Calculated properties

The point defect Ti_{Hf} in Hf₆CN (P-31c) (1 in every 24 substituted) was studied in r²SCAN, where its ΔE_sub equals 0.15 eV.
mitrofanovite Pt3Te4 (R-3m) was studied in r²SCAN, where its D(E) averaged from about 0.4 eV below to about 0.4 eV above EF equals 0.312 states/eV per atom.
Within HSE, ZnMg₃Si₄N₈ (C2) is found to have an E_f of -1.18 eV/atom.
Pb₄SrSe₅ (Immm) was studied in r²SCAN (remark: doubtful), where its average electron effective mass equals 0.36 m_0.
The point defect Pb_{Sc} in ScTe (scandium monotelluride) (P6₃/mmc) (1 in every 16 substituted) was studied in r²SCAN+SOC (remark: doubtful: it includes the strain energy of another functional's geometry), where its ΔE_sub equals 2.78 eV.
The (010) surface of Cd2HgS3 (Cmc21) (10.8 Å film) was studied in HSE, where its E_vac − E_CBM equals 4.30 eV.
The (10-10) facet of Au₂Nb (P6/mmm) (16.0 Å thick layer) was studied in r²SCAN+SOC (remark: doubtful: it includes the strain energy of another functional's geometry), where its surface energy σ equals 2.14 J m-2.
The point defect Cu_{Co} in CoRuV₆ (Pm-3) (1 in every 4 substituted) was studied in GGA-PBEsol, where its ΔE_sub equals 0.88 eV.
Sr substituting for La in La2PdO2 (I4/mmm) (1 in 10) was studied in HSE, where its ΔE_sub equals 1.40 eV.
Within r²SCAN, the point defect V_{Nb}⁰ in AlAuNb (I4mm) (27-atom host supercell) is found to have a D(E) averaged from about 0.4 eV below to about 0.4 eV above EF of 0.420 states/eV per atom.
The (311) surface of IrSn2 (Fm-3m) (5.7 Å film) was studied in r²SCAN+SOC, where its D(E) averaged from about 0.2 eV below to about 0.2 eV above EF equals 0.526 states/eV per atom.
Within MACE-MPA-0 (machine-learned potential), Cr₂FeSe₄ (C2/m) is found to have an E_f of -0.40 eV/atom.
Within GGA-PBEsol, the point defect Ru_{Co}⁰ (next to 9 Co and 3 Ru) in Co₃Ru (P-6m2) (36-atom host supercell) is found to have a D(E) averaged from about 0.4 eV below to about 0.4 eV above EF of 1.145 states/eV per atom, a spin polarisation near the Fermi level of -10.40 %, a net spin magnetisation per cell of 34.01 μ_B and a largest atomic spin magnetic moment of 1.672 μ_B.
The (100) surface of Cd4ZnSeTe4 (I-4m2) (6.7 Å film) was studied in HSE, where its calculated band gap equals 2.06 eV.
Ge substituting for Ni (site 1 of 3) in MgNi2O4 (C2/m) (1 in 8) was studied in vdW-DF2, where its spin polarisation near the Fermi level equals 74.28 %, its net spin magnetisation per cell equals 8 μ_B and its largest atomic spin magnetic moment equals 1.428 μ_B.
The point defect Cuᵢ⁰ in ZnCd₂Te₃ (P1) (36-atom host supercell) was studied in r²SCAN, where its calculated largest eigenvalue gap in the neighborhood of the Fermi level equals 1.161 eV and its calculated HOMO-LUMO energy gap ΔEHL equals 0.000 eV.
La substituting for Y (site 1 of 2) in Y3Sc2InN6 (C2/m) (1 in 9) was studied in r²SCAN, where its unit-cell edge length a equals 10.63 Å, its length of lattice vector b equals 4.789 Å, its c equals 6.734 Å, its avg. dopant–NN distance (6 neighbors) equals 2.467 Å and its change in cell volume per atom equals 2.002 %.
Within HSE06+BSE, Al₄SrBaO₈ (P1) is found to have a refractive index at 589 nm including excitonic effects of 1.784.
The (110) facet of AlFe₅Ti₄ (P4/mmm) (6.2 Å thick layer) was studied in r²SCAN (remark: doubtful), where its magnetization M equals 0.47 Bohr magnetons per atom.
The point defect N_{S} (site 1 of 3) in Ga₃In₅Se₅S₃ (P3m1) (1 in every 9 substituted) was studied in HISS, where its calculated HOMO-LUMO energy gap ΔEHL equals 0.586 eV.
Within LDA, the point defect V_{C}⁰ (site 2 of 2) in Zr₅C₄N (C2/m) (30-atom host supercell) is found to have a D(E) averaged from about 0.4 eV below to about 0.4 eV above EF of 0.233 states/eV per atom.
In2Ga2PSb3 (P3m1) was studied in PET-OMat-S (machine-learned potential), where its bulk modulus equals 43 GPa.
The point defect I_{Te} in Rb₃FrTe₂ (P-4m2) (1 in every 8 substituted) was studied in r²SCAN (remark: doubtful), where its net spin magnetisation per cell equals 0.246 μ_B and its largest atomic spin magnetic moment equals 0.008 μ_B.
Within r²SCAN, the point defect V_{Al}⁰ (site 4 of 5) in Al₅InAs₅Sb (Cm) (36-atom host supercell) is found to have an avg. 1NN radial relaxation around the defect (+ outward, − inward) of -0.218 Å and a maximum change in position of a host atom of 0.676 Å.